| crystal | space group | case | method | remark | equilibrium activation energy of diffusion by Hf vacancies, from its most stable site (Hf-rich) [eV] | equilibrium activation energy of diffusion by Hf vacancies, from its most stable site (B-rich) [eV] |
|---|---|---|---|---|---|---|
| HfB2 | P6/mmm | solute Ca atoms, element-rich limits at μ_i = μ_i(pure element) or where a vacancy formation energy reaches zero, other compounds neglected | optB86b-vdW on r²SCAN geometries | the same calculation in r2SCAN missed its lab check; may not be converged with the cell's size; this route is in doubt | 11.26 | 8.14 |